{"formula": "ordered AlP0.5As0.5", "sg": "#156", "case": "(11-20) slab, thickness t = 7.8 Å", "xc": "DFT (LDA)", "E_vac − E_CBM [eV]": 4.13}
{"formula": "FeSb2", "case": "(010) film, about 13 Å thick", "xc": "DFT-PBEsol", "remark": "doubtful", "calculated energy gap [eV]": 0.00}
{"formula": "ReVSe4", "case": "sheet", "xc": "DFT-PBE", "average nearest-neighbor distance [Å]": 2.490, "thickness between the outermost atoms [Å]": 3.262, "cell length a [Å]": 3.276, "lattice parameter b [Å]": 5.699, "average distance from Se to its 3 nearest neighbors [Å]": 2.500}
{"formula": "AlSb", "sg": "#63", "case": "(1 0 0) slab, thickness t = 10.9 Å", "xc": "DFT (LDA)", "work function Φ [eV]": 4.71, "observed": "AlSb (zincblende, F-43m): work function = 4.86 eV"}